First-principles data

compound, case, method, remark, average high-frequency dielectric constant ε∞
polar orthorhombic (Pca21) ZrO2 with Y on 6.25% of the cation sites and H on 3.12% of the anion sites, "stress-free, one quasi-random Zr30Y2O62H2 cell", HSE, not checked against measurements, 4.65
"Sr+W co-substituted HfO2 with the tetragonal P42/nmc structure (cation-site fractions: 6.25% Sr, 6.25% W)", "stress-free, one quasi-random Hf28Sr2W2O64 cell", r2SCAN+rVV10, "not checked against measurements; the tetragonal cell is distorted, and is tetragonal only on average", 4.77
"P21/c Hf0.25Zr0.75O2 with 3.12% of the cations replaced by Ba, charge-balanced by O vacancies at 1.56% site concentration", "stress-free, one quasi-random Zr24Hf7BaO63 cell", r2SCAN+rVV10, not checked against measurements, 4.81
"Ca+Ta co-substituted ZrO2 with the tetragonal P42/nmc structure (cation-site fractions: 6.25% Ca, 12.5% Ta)", "stress-free, one quasi-random Zr26Ta4Ca2O64 cell", r2SCAN+rVV10, "not checked against measurements; the cell is held, and may deform if free", 5.09